Simulation summary

Q: What does r²SCAN give for the (110) facet of TiS₂ in Pca2₁ (film 12.7 angstroms in thickness)?
A: The surface energy γ is 0.3 J m⁻².

Task: estimate the LDA result for the (100) facet of Cu₃In₂AlO₆ in C2/m (film 7.1 angstroms in thickness) (remark: doubtful: it includes the strain energy of another functional's geometry).
Answer: surface energy γ 1.9 J m⁻²

Q: What does r2SCAN+D4 give for the (0001) surface of hexagonal LaCl3 in P63/m (8.6 Å film) (remark: doubtful: it includes the strain energy of another functional's geometry)?
A: The surface energy γ is 0.4 J m⁻².

Q: What does CHGNet 0.3.0 (machine-learned potential) give for the (100) facet of BAl₂P₂As in Imm2 (film 7.3 angstroms in thickness)?
A: The surface energy γ is 0.4 J m⁻².

Q: What does PET-OMat-S (machine-learned potential) give for the (112̄0) facet of GaAlN₂ in P3m1 (film 9.4 angstroms in thickness)?
A: The surface energy γ is 2.0 J m⁻².

Task: estimate the MEAM (force field) result for the (100) facet of Si₃C in Pmn2₁ (film 5.0 angstroms in thickness).
Answer: surface energy γ 2.2 J m⁻²

Task: estimate the PBEsol result for the (112̄0) facet of WC-type NbN (film 8.8 angstroms in thickness).
Answer: surface energy γ 3.2 J m⁻²

Q: What does r2SCAN+D3(BJ)-ATM give for the (101̄0) facet of w-InN (film 12.3 angstroms in thickness)?
A: The surface energy γ is 1.6 J m⁻².

Q: What does LDA give for the (001) facet of TaFeP in Pnma (film 13.7 angstroms in thickness) (remark: doubtful: it includes the strain energy of another functional's geometry)?
A: The surface energy γ is 3.7 J m⁻².

Task: estimate the r²SCAN result for the (100) facet of CsCNS in Pnma (film 12.3 angstroms in thickness).
Answer: surface energy γ 0.1 J m⁻²

Q: What does PBE give for the (110) facet of Li₃As in Fm3̄m (film 10.8 angstroms in thickness)?
A: The surface energy γ is 0.7 J m⁻².

Q: What does PBEsol give for the (112̄0) facet of CsLuS₂ in P6₃/mmc (film 9.9 angstroms in thickness)?
A: The surface energy γ is 0.6 J m⁻².